DFT results

Q: What does RPBE give for C15 ZrW2?
A: The DFT-RPBE adsorption energy E_ads of Cl is -2.50 eV.

Task: estimate the RPBE result for monoclinic Mg7In2 in C2/m (slab: large).
Answer: DFT-RPBE adsorption energy E_ads of Cl -1.75 eV, OH adsorption energy (RPBE) -1.56 eV and relative adsorption energy E_ad(Cl) − E_ad(OH) at the RPBE level -0.189 eV

Q: What does RPBE give for trigonal Li3Mg4Al2(11-20) in P-3m1?
A: The DFT-RPBE adsorption energy E_ads of Cl is -2.11 eV.

Task: estimate the RPBE result for orthorhombic Ca3Mg4Ga4 in Immm (remark: −2.15 eV and −2.18 eV on other faces).
Answer: DFT-RPBE adsorption energy E_ads of Cl -2.625 eV

Task: estimate the RPBE result for tetragonal Bi2CuO4(100) in P4/ncc (remark: relaxed again to a volume 9% larger than its try's).
Answer: DFT-RPBE adsorption energy E_ads of Cl -0.54 eV

Task: estimate the RPBE result for the (001) surface of InMo6Se4S4 in P1 (slab: large) (remark: relaxed again to a volume 8% larger than its try's).
Answer: DFT-RPBE adsorption energy E_ads of Cl -0.70 eV

Task: estimate the RPBE result for rhombohedral Hf2CoAl3(02-21) in R-3m (slab: large).
Answer: DFT-RPBE adsorption energy E_ads of Cl -2.034 eV

Task: estimate the RPBE result for B20 CoSi in P213.
Answer: DFT-RPBE adsorption energy E_ads of Cl -0.742 eV

Task: estimate the RPBE result for tetragonal LaMn2Ge2(001) in I4/mmm (slab: large).
Answer: DFT-RPBE adsorption energy E_ads of Cl -2.48 eV

Q: What does RPBE give for tetragonal Ni5B3(102) in I4/mcm?
A: The DFT-RPBE adsorption energy E_ads of Cl is -0.882 eV.

Q: What does RPBE give for the (01-18) surface of Mg3Ag4Ga in R-3m?
A: The DFT-RPBE adsorption energy E_ads of Cl is -1.472 eV.

Task: estimate the RPBE result for tetragonal CaRuO4(001) in I41/a (slab: large) (remark: relaxed again to a volume 10% larger than its try's).
Answer: DFT-RPBE adsorption energy E_ads of Cl 0.39 eV